CaY<sub>2</sub>O<sub>4</sub>(1 0 1) surface (No. 62), terminated by O (out of YO), with O, Y (out of YO) and Ca beneath by r²SCAN -> surface energy per unit area 1.2 J/m2
Ca<sub>2</sub>NiRhSn<sub>4</sub>(0 1 0) surface (No. 38), Ca<sub>2</sub>NiRhSn<sub>4</sub>-terminated, with Ca<sub>2</sub>NiRhSn<sub>4</sub> beneath by r²SCAN -> surface energy per unit area 1.0 J/m2
La<sub>2</sub>MgGa<sub>7</sub>(1 1 2) surface (No. 115), terminated by 2 Ga, with La<sub>2</sub>MgGa<sub>3</sub> beneath by r²SCAN -> surface energy per unit area 0.7 J/m2
Ti<sub>4</sub>Ta<sub>2</sub>C<sub>5</sub>(0 0 1) surface (No. 12), terminated by a half layer of C, with Ti<sub>2</sub>Ta beneath by r²SCAN -> surface energy per unit area 3.5 J/m2
rhombohedral SbI3 (R-3), (10-11) surface, ending in I over I and Sb by r2SCAN+rVV10 -> surface energy per unit area 0.2 J/m2
Sc4RhPt2Zn (R-3m), (10-11) surface, ending in half a plane of Zn over Sc by r²SCAN -> surface energy per unit area 1.4 J/m2
fcc Pt(1 1 0) surface, terminated by a half layer of Pt, with Pt beneath by r²SCAN -> surface energy per unit area 1.9 J/m2; vs experiment: Pt (Fm-3m): mean surface energy 2.28 J/m² (at the melting point)
YScIr<sub>2</sub>(0 0 1) surface (No. 123), terminated by a half layer of Y, with Ir beneath by r²SCAN -> surface energy per unit area 1.9 J/m2
YScAl2 (P4/mmm), (100) surface, ending in half a plane of Al over YSc by r²SCAN -> surface energy per unit area 1.4 J/m2
Rh<sub>3</sub>PdIn<sub>4</sub>(10-11) surface (No. 166), terminated by a half layer of Pd, with In beneath by r²SCAN -> surface energy per unit area 1.3 J/m2
Sc<sub>3</sub>S<sub>4</sub>(0 0 1) surface (No. 12), S-terminated, with Sc beneath by r²SCAN -> surface energy per unit area 0.6 J/m2
Tl<sub>4</sub>Ta<sub>2</sub>S<sub>11</sub>(1 1 0) surface (No. 2), TlS<sub>3</sub>-terminated, with Tl beneath by r2SCAN+rVV10 -> surface energy per unit area 0.2 J/m2